1. Ta2N (I41/amd, #141), no spin: r2SCAN meta-GGA volume 13.2 Å³/atom
2. Mg13Cd3Zn2Ni3O21 (Cm): r²SCAN+U volume 9.8 Å³/atom
3. TiTcO4 (P1): r²SCAN+U volume 9.8 Å³/atom
4. LiSr2FeN2 (P42/mmc): r2SCAN meta-GGA volume 18.1 Å³/atom
5. orthorhombic Ti3Sn: r2SCAN meta-GGA volume 18.0 Å³/atom
6. TaMn2B4 (Immm): r2SCAN meta-GGA volume 8.8 Å³/atom
7. Sc16RuGa6Al9 (Fm-3m, #225): r2SCAN meta-GGA volume 18.8 Å³/atom
8. InTaS4 (P21/c): HSE06+D3 volume 20.3 Å³/atom
9. Cu2RhTiO6 (P-1, #2): r2SCAN meta-GGA volume 10.4 Å³/atom
10. MnBe2Sb (P3m1): r²SCAN+rVV10 volume 14.8 Å³/atom
11. SiB2O5 (R32, #155): r²SCAN+rVV10 volume 14.4 Å³/atom
12. HfVZn2 (R3m, #160): r2SCAN meta-GGA volume 15.6 Å³/atom